Calculated properties

Task: estimate the r2SCAN ΔSCF result for an O vacancy defect neighboring an Al atom occupying a Ti lattice site in tetragonal strontium titanium oxide (charge +1, on the O site with 2 Ti at 1.96 Å and 4 Sr at 2.76 Å, atom: Ti with 5 O at 1.78 to 1.93 Å, 2.1 Å from the defect) (remark: such values missed their lab check, which had only other elements).
Answer: binding-energy shift of the Ti 2p photoemission peak from its position in the defect-free material -0.30 eV, initial-state contribution to the Ti 2p core-level shift relative to the perfect crystal -0.44 eV and final-state contribution to the Ti 2p core-level shift relative to the perfect crystal 0.14 eV

Task: estimate the PBEsol ΔSCF on r2SCAN geometries result for a Ti atom occupying a Hf lattice site neighboring a Si-on-Hf antisite in hafnon (hafnium orthosilicate) (charge 0, atom: Ti with 8 O at 1.86 to 2.69 Å, part of the defect) (remark: such values missed their lab check, which had only other elements).
Answer: ΔE_B(Ti 2p) relative to Ti_Hf (q = 0) -0.22 eV

Task: estimate the PBEsol ΔSCF on r2SCAN geometries result for a Ti atom (bonded to 5 N at 2.02 to 2.21 Å and 1 H at 2.10 Å; bonded to the added H; in the electrode's outer plane) at H on O's site (2.0 Å into the monoclinic HfO2(010) from the electrode's outer plane) in a stack of m-phase HfO2(010) film between TiN(001) contacts with 3.7 added oxygen atoms per square nanometer (remark: atoms' shifts narrowly missed their lab check; one small model of the interface).
Answer: Ti 2p binding energy shift with respect to the same atom without the defect -0.40 eV, initial-state component of the Ti 2p CLS vs. the same atom in the defect-free cell -0.44 eV and Ti 2p chemical shift due to final-state effects, relative to the same atom in the defect-free system 0.04 eV

Task: estimate the PBEsol ΔSCF on r2SCAN geometries result for Al on Hf's site next to Ti on Hf's site in HfZrO4 in Pc (polar orthorhombic phase, Hf and Zr in alternate (001) planes, charge -1, atom: Ti with 7 O at 1.88 to 2.60 Å, part of the defect) (remark: such values missed their lab check, which had only other elements).
Answer: ΔE_B(Ti 2p) relative to Ti_Hf (q = 0) -0.36 eV

Task: estimate the PBEsol ΔSCF on r2SCAN geometries result for interstitial O neighboring a Ti atom occupying a Ga lattice site in beta-gallia (charge +1, on the Ga site with 6 O at 1.94 to 2.07 Å and the O site with 3 Ga at 1.84 to 1.94 Å, atom: Ti with 7 O at 1.90 to 2.14 Å, part of the defect) (remark: such values missed their lab check, which had only other elements; less sure, as charge may have moved towards the hole).
Answer: ΔE_B(Ti 2p) relative to Ti_Ga (q = +1) -0.10 eV

Task: estimate the HSE06 ΔSCF on r2SCAN geometries result for a Ti atom occupying a Hf lattice site neighboring a Sn atom occupying a Hf lattice site in monoclinic hafnium dioxide (charge 0, atom: Ti with 7 O at 1.90 to 2.31 Å, part of the defect) (remark: such values missed their lab check, which had only other elements).
Answer: ΔE_B(Ti 2p) relative to Ti_Hf (q = 0) -0.04 eV

Q: What does PBEsol ΔSCF on r2SCAN geometries give for a Ti atom (bonded to 4 O at 1.82 to 2.06 Å and 1 N at 1.95 Å; bonded to the added O; 1.9 Å into the amorphous Ta2O5 from the electrode's outer plane) at interstitial O (1.8 Å into the amorphous Ta2O5 from the electrode's outer plane) in a stack of TiN(001)/a-Ta2O5/TiN(001) MIM structure with 5.2 added oxygen atoms per nm² (remark: atoms' shifts narrowly missed their lab check; one small model of the interface; includes a wider rearrangement of the stack; atoms move off their sites; a final state screened by an electron from the metal, up to 1 eV under the poorly screened one)?
A: The Ti 2p binding energy shift with respect to the same atom without the defect is 0.38 eV, the initial-state component of the Ti 2p CLS vs. the same atom in the defect-free cell is 0.14 eV and the Ti 2p chemical shift due to final-state effects, relative to the same atom in the defect-free system is 0.24 eV.

Q: What does r2SCAN ΔSCF give for a Ti atom (bonded to 4 N at 2.08 to 2.12 Å; 2.1 Å from the defect's centre; 2.1 Å into the electrode from the electrode's other outer plane) at an N vacancy (4.2 Å into the electrode from the electrode's outer plane) in a stack of TiN(001)/a-SiO2/TiN(001) MIM structure with 1.7 added oxygen atoms per nm² (remark: atoms' shifts narrowly missed their lab check; one small model of the interface)?
A: The Ti 2p binding energy shift with respect to the same atom without the defect is -0.43 eV.

Task: estimate the PBEsol ΔSCF on r2SCAN geometries result for N on O's site next to Ti on Zr's site in monoclinic ZrO2 in P21/c (charge +3, on the O site with 3 Zr at 2.05 to 2.16 Å, atom: Ti with 6 O at 1.91 to 2.54 Å and 1 N at 1.99 Å, part of the defect) (remark: such values missed their lab check, which had only other elements).
Answer: ΔE_B(Ti 2p) relative to Ti_Zr (q = 0) 0.03 eV

Task: estimate the r2SCAN ΔSCF result for a Ti atom (bonded to 1 H at 1.76 Å and 6 N at 2.12 to 2.20 Å; bonded to the added H; 4.2 Å into the electrode from the electrode's outer plane against the amorphous HfO2) at interstitial H (3.2 Å into the electrode from the electrode's outer plane against the amorphous HfO2) in a stack of amorphous HfO2 and amorphous SiO2 between TiN(001) electrodes with 1.7 more O per nm² (remark: atoms' shifts narrowly missed their lab check; one small model of the interface; the stack has a lower, rebuilt form).
Answer: Ti 2p binding energy shift with respect to the same atom without the defect -0.04 eV